First-principles data

| formula | system | method | remark | result |
|---|---|---|---|---|
| In-doped wurtzite AlN with In on 33.3% of cation sites | (0001) film, +2% biaxial strain, one Al32In16N48 SQS | r2SCAN | the same calculation in r2SCAN+rVV10 missed its lab check | electromechanical coupling kt² 8.5 % |
| gaseous WOI2 | name: diiodooxotungsten | B2GP-PLYP-D3(BJ)//ωB97X-D3(BJ) | not checked against measurements; probably a little low, as the bonds to iodine come out too short | vertical electron affinity 1.96 eV; anion vertical detachment energy 2.06 eV |
| a-HfO2 slab with 6.7 surface OH per nm² | reaction HfCl4 → HfCl3* + Cl* at a full inhibitor layer of (dimethylamino)trimethylsilane (bound by SiMe3(NMe2) + H* → SiC3H9* + C2H7N; 2.5 per nm²), 1.19 nm² periodic slab, gas held at 10 Pa | transition-state theory on r²SCAN+rVV10 | not checked against measurements; a higher saddle may lie on the way; from a constrained structure, not a true saddle; one patch of a glass that a learned potential made; the product can fall back, so it assumes a further step that takes 1 s; with estimated vibrations | log10 of the net rate per site in s⁻¹, ignoring competing reactions (150 °C) 2.4; log10 of the net rate per site in s⁻¹, ignoring competing reactions (250 °C) -0.2; log10 of the net rate per site in s⁻¹, ignoring competing reactions (350 °C) -2.3 |
| gaseous Hf(OMe)4(NHMe2) | name: (dimethylamine)tetramethoxohafnium | ωB97M-V//ωB97X-D3(BJ) | not checked against measurements | vertical ionization energy 9.26 eV |
| gas-phase dissociative ionization e⁻ + Y(EtCp)3 → Y(EtCp)2⁺ (rearranged) + EtCp + 2 e⁻ | - | r²SCAN-D4//ωB97X-D3(BJ) | not checked against measurements | thermochemical threshold energy at 0 K 8.09 eV |
| free-standing (110) film of 3 cation layers cut from zinc blende (F-43m) GaN | indices in the a, b, c = 4.5, 4.5, 4.5 Å setting, adsorbate-free | r²SCAN on r²SCAN+rVV10 geometries | not checked against measurements | surface energy (mean of both faces) 2.10 J/m2; energy relative to the bulk wurtzite (P63mc) phase 1266.5 meV per cation; energy of the crystal that it was cut from relative to the bulk wurtzite (P63mc) phase 13.8 meV per cation; magnitude of the difference between its faces' vacuum levels 0.00 eV |
| iridium cluster containing 5 atoms, supported on platinum(111) | most favorable adsorption geometry found, cluster unreacted with the surface | r²SCAN+rVV10 | this method missed its lab check; includes a change of the slab's own moment; the program warned about an electronic state | binding energy per atom against isolated adatoms (positive if bound) 1.02 eV; energy to detach one atom as an isolated adatom 1.52 eV; energy per atom relative to the bulk metal 1.52 eV; binding energy per atom against free atoms (positive if bound) 6.06 eV; energy to split into adsorbed clusters of 3 and 2 atoms 1.95 eV |
| fluorinated wurtzite ZnO(10-10) with 11.9 F/nm² | ligand transfer F* + Hhfac → hfac* + HF, which hands hfac to a top Zn atom (originally bonded to 4 F and 1 O), 1.34 nm² surface cell | HSE06-D3(BJ)//r²SCAN+rVV10 | r2SCAN+rVV10 missed its lab check on barriers; a lower path may exist; the saddle may be that of another motion; the surface is metastable, as it has a lower form | activation barrier (from the adsorbed state) 0.32 eV; transition-state energy (relative to the separated reactants) -0.36 eV; reverse barrier (from the adsorbed products) 0.14 eV; overall barrier (largest rise from any state to a later one, desorption included) 0.43 eV |
| non-crystalline In–Ga–Zn oxide with [In]:[Ga]:[Zn] = 3:1:2 | Zn atom (neighbours O at 1.89, 1.99 and 2.06 Å; nearest metal Zn at 2.82 Å; 2.08 Å from the defect) with the most spin in its sphere at an O vacancy (charge +1; the missing O was bonded to 1 In, 1 Ga and 2 Zn; nearest metals Zn at 2.1 Å, Zn at 2.1 Å, In at 2.5 Å, Ga at 2.9 Å and Ga at 3.2 Å) | r2SCAN | not checked against measurements; a learned potential made the glass; it may ionize in a larger cell; the isotropic part lacks core polarization; this form is never the stable one in HSE06 | isotropic ⁶⁷Zn hyperfine coupling 285 MHz; principal ⁶⁷Zn hyperfine value (smallest in size) 277 MHz; principal ⁶⁷Zn hyperfine value (middle in size) 279 MHz; principal ⁶⁷Zn hyperfine value (largest in size) 300 MHz |
| F-covered Cu(100) (1.0 F atoms per nm² on the terrace) | etch step *Cu + *F → CuF(g) (the Cu is an adatom, and takes F from the terrace), 1.01 nm² surface cell | transition-state theory on rev-vdW-DF2//r²SCAN+rVV10 | not checked against measurements; a higher saddle may lie on the way; the products lie above the transition state | log10 of the rate constant of crossing the barrier in s⁻¹ (25 °C) 9.1; log10 of the rate constant of crossing the barrier in s⁻¹ (250 °C) 10.7; log10 of the rate constant of crossing the barrier in s⁻¹ (600 °C) 11.5 |
| isomerization of the cyclic adsorbate cyclo[C(CHC)CCHCHCCH(O)]* to ring-opened CCHCHCC(CHC)CHO* on Ru(10-15) | - | optB88-vdW//rev-vdW-DF2 | not checked against measurements | reaction energy (each species adsorbed separately) -0.57 eV |
| loss of H⁻ from SiHCl2I on gas-phase electron attachment to leave neutral SiCl2I | - | r²SCAN-D4//ωB97X-D3(BJ) | not checked against measurements | thermochemical threshold energy at 0 K 2.86 eV |
| solid Ru(C6H5O)(C5H5) (C6H5O has SMILES [O-]C=C1C=CC=C1) | molecular crystal, space group P212121, 4 formula units per primitive cell, hypothetical packing copied from the Fe analogue | r²SCAN+rVV10//rev-vdW-DF2 | the same calculation in rev-vdW-DF2 missed its lab check on differences between like compounds | static sublimation energy (no vibrations) 110.2 kJ/mol; sublimation enthalpy at 298 K 103.7 kJ/mol |
| CCCCC* → CCCC* + C* on Ru/Si-terminated RuSi(110) (CsCl structure) | - | harmonic transition-state theory on rev-vdW-DF2 | this method missed its lab check on barriers | log10 of the forward rate constant in s⁻¹ (200 °C) -5.5; log10 of the forward rate constant in s⁻¹ (300 °C) -2.4; log10 of the forward rate constant in s⁻¹ (400 °C) -0.2 |
| H–Se pair (neutral atoms, isolated) | lowest potential curve found, separated-atom asymptote set to zero | scalar-relativistic ωB97M-V | not checked against measurements | interaction energy (1.2 Å apart) -2.156 eV |
| gas-phase dissociative ionization e⁻ + W(NMe2) → W⁺ + NMe2 + 2 e⁻ | - | PBE0-D3(BJ)//ωB97X-D3(BJ) | not checked against measurements | thermochemical threshold energy at 0 K 10.95 eV |